First-principles data

When the reaction cyclo[CCHCHCHCHCH]* → CHCHCHCHCCH* on Mo(111) is calculated with harmonic transition-state theory on rev-vdW-DF2 (remark: this method missed its lab check on barriers), the log10(k_f/s⁻¹) at 200 °C is 7.7, the log10(k_f/s⁻¹) at 300 °C is 8.7, the log10(k_f/s⁻¹) at 400 °C is 9.4 and the log₁₀ of the backward rate constant k_b (s⁻¹) at 300 °C is 4.2.
We ran DD-PBE0 on r2SCAN geometries on an extra Ru atom in PSG with P:Si = 1:8 (q = 0, ensemble mean over amorphous models, lowest-energy site in each) (remark: not checked against measurements; the glass is a bond-switching model) and found that its solution energy relative to a free Ru atom is -1.01 eV.
We ran HSE06 (partly with r2SCAN force constants) + T-matrix and Boltzmann transport on As_Ga in GaN (gallium nitride) (charge state +2, free-carrier scattering neglected, directionally averaged) (remark: the same calculation in r2SCAN missed its lab check on dopants that give free carriers; the defect's scattering is probably a little low) and found that its defect concentration for a 10% reduction in lattice thermal conductivity at room temperature is 2.4e+19 per cm³ and its defect concentration for a 50% reduction in lattice thermal conductivity at room temperature is 5.9e+20 per cm³.
When Mo3 adsorbed on single-layer 1T-HfS₂ (prior to any reaction with the substrate) is calculated with DFT (PBEsol) (remark: the same calculation in r2SCAN+rVV10 missed its lab check; rests on an intact structure that is metastable against reacting with the surface), the energy of the heaped or upright form less the flat-lying form is -0.23 eV.
When the reaction N-Si(SiCl3)Cl2* + H → N-Si(SiCl3)Cl* + HCl (ligand's removal by a hydrogen atom; following N-H* + Si2Cl6 → N-Si(SiCl3)Cl2* + HCl; the grafted Si is bonded to one NH of the surface; SiCl3 = trichlorosilyl) on β-Si₃N₄ (0001) surface with NH₂ and NH densities of 6.0 and 6.0 nm⁻², respectively (1.50 nm² supercell) is calculated with RPBE//r2SCAN+rVV10 (remark: not checked against measurements), the transition-state energy relative to the adsorbed state is 0.27 eV, the apparent activation energy (TS relative to the separated reactants) is 0.38 eV, the E_b,rev referenced to the adsorbed products is 0.70 eV and the maximum uphill energy along the full pathway through desorption, from any state to any later one is 0.38 eV.
When the gas-phase reaction AsH2(tBu) + NH3 → AsH(tBu)(NH2) + H2 is calculated with transition-state theory on ωB97M(2)//PBE0-D3(BJ) (remark: not checked against measurements; the barrier from the reactants' complex may be much higher), the log10(k_obs/s⁻¹) under pseudo-first-order conditions, 100 Pa co-reactant, 200 °C is -24.1, the log10(k_obs/s⁻¹) under pseudo-first-order conditions, 100 Pa co-reactant, 300 °C is -19.5 and the log10(k_obs/s⁻¹) under pseudo-first-order conditions, 100 Pa co-reactant, 400 °C is -16.2.
We ran ωB97M-V//ωB97X-D3(BJ) on the gas-phase dissociative electron attachment e⁻ + GeMe2(OMe) → GeMe2⁻ + OCH3 (remark: not checked against measurements) and found that its thermochemical threshold E_th(0 K) is 2.10 eV.
When gaseous Ta(NtBu)(OH)3 (name: (tert-butylimido)trihydroxotantalum) is calculated with ωB97M-V//ωB97X-D3(BJ), the E(cation, optimized) − E(cation, neutral geometry) is -0.83 eV.
We ran r2SCAN with semicore states on an O atom (bonded to 2 In and 1 Ga at 1.84 to 2.16 Å) in amorphous In-Ga-Zn oxide (In:Ga:Zn = 1:3:2) (defect-free, quenched sample 5) (remark: such values missed their lab check; a learned potential made the glass) and found that its ¹⁷O quadrupolar coupling constant C_Q is 5.79 MHz.
When GeTe in R3m (polar rhombohedral structure, in tension along [0001], other stresses relaxed) is calculated with DFT (PBEsol) (remark: the same calculation in r2SCAN missed its lab check; the functionals may not fail in the same way), the ideal tensile strength (first maximum of the true stress) is 3.16 GPa.
When an additional aluminum atom in the amorphous GeO₂ matrix (q = +1, ensemble mean over amorphous models, lowest-energy site in each) is calculated with r2SCAN meta-GGA (remark: this method missed its lab check; a learned potential made the glass), the minimum interatomic distance to Al is 1.69 Å.
We ran transition-state theory on r2SCAN+rVV10 on the reaction SiH3CH3(g) → SiH2CH3* + H* (dissociative adsorption) at the two atoms of one dimer (bare Si and bare Si) on clean Si(001)-2×1, strained by +3.0% in its plane (2.51 nm² cell) (remark: this method missed its lab check on barriers) and found that its log k (base 10, s⁻¹) referenced to the adsorbed state, T = 800 °C is 11.2 and its log k (base 10, s⁻¹) referenced to the adsorbed state, T = 1000 °C is 11.4.
We ran PBE0-D3(BJ)//ωB97X-D3(BJ) on the gas-phase dissociative ionization e⁻ + Mo(EtCp)(CO) → Mo(CO)⁺ + EtCp + 2 e⁻ (remark: not checked against measurements) and found that its thermochemical threshold E_th(0 K) is 10.45 eV.
We ran harmonic transition-state theory on rev-vdW-DF2 on CHOH(a) → CH(a) + OH(a), RhAl(110), Al/Rh termination (remark: this method missed its lab check on barriers) and found that its log10(k_f/s⁻¹) at 200 °C is 9.8, its log10(k_f/s⁻¹) at 300 °C is 10.3, its log10(k_f/s⁻¹) at 400 °C is 10.7 and its log10 k_b (s⁻¹ per site, unit coverages) at 300 °C is 5.2.
When gaseous Si2H4 (name: disilene) is calculated with ωB97M-V without VV10//ωB97X-D3(BJ), the magnitude of the dipole moment is 0.00 D and the α_iso (static, electronic) is 11.1 Å3.
We ran r2SCAN+rVV10 on the reaction O(surface) + H2S(g) → S(surface) + H2O(g) on initially bare anatase TiO2(101), after replacing 5.2 O per nm² by S (1.16 nm² supercell) (remark: not checked against measurements) and found that its ΔE_r averaged over coverage from 0 to this value is 0.23 eV and its average reaction energy from 3.4 per nm² to this coverage is 0.25 eV.
When an In atom (neighbours O at 2.08, 2.11, 2.14, 2.15 and 2.17 Å; nearest metal Zn at 2.84 Å; 5.93 Å from the defect) at an O vacancy holding one H (charge 0; as H on metal; the missing O was bonded to 2 In and 1 Ga; nearest metals Ga at 1.7 Å, In at 2.3 Å, In at 3.3 Å, Ga at 3.5 Å and Zn at 3.7 Å) in amorphous InGaZnO4 (cooled at 270 K/ps) is calculated with LAK on r2SCAN geometries (remark: not checked against measurements; a learned potential made the glass; the isotropic part lacks core polarization; this form is never the stable one in HSE06), the A_iso(¹¹⁵In) is 29.4 MHz, the A_min(¹¹⁵In) (hyperfine principal value of smallest magnitude) is 28.2 MHz, the middle eigenvalue of the In-115 hyperfine matrix (ordered by magnitude) is 29.5 MHz and the strongest principal hyperfine coupling to the indium-115 nucleus is 30.4 MHz.
We ran B3LYP-D4/C-PCM on the second transition state in the aqueous cleavage of the Si-N bond of Si(NH2)3-N(CH3)SiH3 (a cluster model of SiCN) by acid hydrolysis with H3O⁺ (3 further explicit waters, etchant at 1 mol/L, associative path; at this point: H transfer) and found that its distance between the central Si and the leaving N is 1.779 Å and its absolute value of the imaginary frequency is 389 cm⁻¹.
When single Na atom on freestanding pristine monolayer TiS₂ in the 1T phase is calculated with r2SCAN+rVV10 (remark: this method missed its lab check), the adsorption energy at the most stable site, relative to the isolated atom (positive = bound) is 3.06 eV, the transition-state energy for penetration relative to the free atom is 1.43 eV, the lowest-energy-site energy with respect to bulk sodium is -1.93 eV and the formation energy of the pass-through transition state, referenced to bulk Na is 2.57 eV.
We ran PBE0-D3(BJ)/SMD//B3LYP-D4 on the Ge-Ge bond oxidation by aqueous H₂O₂ in wet etching of germanium (modeled as a GeF₃-GeH₃ cluster) (1 M etchant, +3 explicit H2O, multi-step oxidation) (remark: this method missed its lab check) and found that its reactant-complex free energy at 25 °C, referenced to the free reactants is 26.9 kJ mol⁻¹, its G_rel of TS1 (Ge-O formation, Ge-Ge scission, H transfer, T = 25 °C, isolated reactants as zero) is 41.0 kJ mol⁻¹, its Gibbs energy of the first intermediate relative to the separated reactants (with the bond broken and nothing in its place, 25 °C) is 24.1 kJ/mol, its ΔG of IM2 relative to isolated reactants at 25 °C (bond broken, vacated site empty) is 34.1 kJ mol⁻¹, its Gibbs energy of the third intermediate relative to the separated reactants (with the bond broken and nothing in its place, 25 °C) is 25.5 kJ/mol and its Gibbs energy of the fourth transition state relative to the separated reactants (Ge-O forms, O-O breaks and H transfer, 25 °C) is 82.8 kJ/mol.
When the N_O–N_O complex in alpha-aluminum oxide in R3̄c (charge +2, spin 1, about C1 symmetry, nucleus: N with 1 N at 1.28 Å and 3 Al at 2.01 to 2.12 Å, part of the defect, 1.28 Å from the atom with the most spin) is calculated with HSE06 hybrid DFT, the nitrogen-14 hyperfine interaction tensor eigenvalue closest to zero is 11.2 MHz, the intermediate-magnitude principal value of the ¹⁴N hyperfine tensor is -13.2 MHz, the principal ¹⁴N hyperfine coupling constant of largest magnitude is 28.7 MHz and the core spin-polarisation contribution to the ¹⁴N Fermi contact term is -21.3 MHz.
We ran HSE06 on r2SCAN geometries on an O atom (bonded to 1 In, 1 Ga and 1 Zn; 3.99 Å from the defect) at an O vacancy holding two H (charge +2; as one H on metal and a hydroxyl; the missing O was bonded to 1 Ga and 3 Zn; nearest metals Zn at 1.8 Å, Zn at 1.9 Å, Zn at 2.1 Å, Ga at 2.4 Å and In at 3.4 Å) in a-InGaZnO (In:Ga:Zn = 1:2:1) (remark: such values missed their lab check; a learned potential made the glass) and found that its ¹⁷O quadrupolar coupling constant C_Q is 4.33 MHz.
We ran r2SCAN+rVV10 on Sb_S in 2H-molybdenum disulphide in P6₃/mmc and found that its net atomic charge of Sb from Bader analysis, defect charge state -1 is 0.14 e.
We ran harmonic transition-state theory on optB88-vdW//rev-vdW-DF2 on the reaction CH3O* → HCHO* + H* on Rh(211) (remark: the same calculation in rev-vdW-DF2 missed its lab check on barriers) and found that its log10(k_f/s⁻¹) at 200 °C is 6.4, its log10(k_f/s⁻¹) at 300 °C is 7.5, its log10(k_f/s⁻¹) at 400 °C is 8.2 and its log10 k_b (s⁻¹ per site, unit coverages) at 300 °C is 6.2.
We ran r2SCAN ΔSCF on r2SCAN+rVV10 geometries on an F atom (bonded to C of the surface) of reacted ClF3 (split into ClF (with no bond to the surface), CH3F (with CH3 from the slab, with no bond to the surface) and F (on Si)) on non-crystalline SiO₂ carrying 4.1 Si-CH₃ terminations per nm² of surface (coverage 0.69 × 10¹⁴ cm⁻²) (remark: not checked against measurements; one small patch, and a learned potential made the glass; other products may be lower) and found that its F 1s core-level shift vs. the mean of the non-equivalent Cl-bonded F sites in gaseous ClF₃ is -1.97 eV, its initial-state part of the F 1s shift (relative to F bonded to Cl in gaseous ClF3, the mean over its unlike such atoms) is -2.10 eV and its final-state (screening) part of the F 1s shift (relative to F bonded to Cl in gaseous ClF3, the mean over its unlike such atoms) is 0.13 eV.
We ran r2SCAN+rVV10 on a free-standing HfO₂ slab (parent phase: polar orthorhombic Pca21, orientation: (110), cation layers: 8) (polar axis: c, substitution: 3 O → 2 N, substitutions per face per cell: 1, cell area: 36 Å²) (remark: not checked against measurements; the k-mesh can miss a band edge) and found that its E_vac − E_CBM(bulk) averaged over both faces is 1.10 eV.
When a substrate-free Hf₀.₅Zr₀.₅O₂ film 6 cation layers thick, cut parallel to the (100) plane of the monoclinic P21/c crystal (alternating Hf/Zr layers, coverage of 4 H₂O per 27 Å² surface cell on each side) is calculated with r2SCAN+rVV10 (remark: not checked against measurements; some molecules are loosely bound and turn easily; sensitive to the arrangement of H), the average bond length of 4-fold coordinated O at the surface with the higher vacuum level is 2.18 Å, the Bader charge averaged over O atoms bound to 4 cations on the face of higher vacuum level is -1.35 e, the mean bond distance of OH attached to 1 cation on the side with the higher vacuum level is 2.02 Å, the mean Bader charge on OH coordinated to 1 cation on the higher-vacuum-level side is -0.66 e, the average bond length of OH bonded to 2 cations on the surface with the higher vacuum level is 2.12 Å and the mean Bader charge on OH coordinated to 2 cations on the higher-vacuum-level side is -0.67 e.
When acetone adsorbed on TiN(111), with a full layer of O in the places of the next N, and H on one O in three (coverage 1.08 per nm², intact) is calculated with r2SCAN+rVV10 (remark: an idealized termination), the surface distortion energy is 0.04 eV, the ΔE_def of the adsorbate is 0.04 eV, the interaction energy (E_int) of the distorted fragments, adsorbate and surface is -0.76 eV and the nonlocal vdW term of the adsorption energy is -0.29 eV.
We ran LAK on YCd3 in Fm-3m (r2SCAN structure) and found that its ⟨v_F⟩ is 9.15 ×10⁵ m/s.
When an In atom (bonded to 5 O; 2.55 Å from the defect) at an O vacancy (charge +2; the missing O was bonded to 2 In and 2 Zn; nearest metals Zn at 1.7 Å, In at 2.6 Å, Ga at 3.0 Å, Zn at 3.1 Å and Zn at 3.2 Å) in a-InGaZnO (In:Ga:Zn = 1:1:2) is calculated with LAK on r2SCAN geometries (remark: such values missed their lab check, which had only other elements; a learned potential made the glass; includes a lasting rearrangement of the glass), the ¹¹⁵In C_Q is 120 MHz.
We ran r2SCAN with HSE06 band edges on Zn_Zr in Pb₂ZrTiO₆ (PZT 50/50) in R3m (Δμ_i = 0 for all elements, relative to the elemental phases) (remark: not checked against measurements) and found that its defect formation energy at mid-gap is 6.34 eV and its stable charge state q at midgap E_F is -2 e.
When c-CH₂CH₂CH₂CH₂CH₂CH₂/Ir(211) is calculated with r2SCAN+rVV10//rev-vdW-DF2 (remark: the same calculation in rev-vdW-DF2 missed its lab check), the adsorption energy (negative values indicate binding) is -1.05 eV and the reaction energy of formation from gaseous CH₄ and gaseous H₂ is 3.30 eV.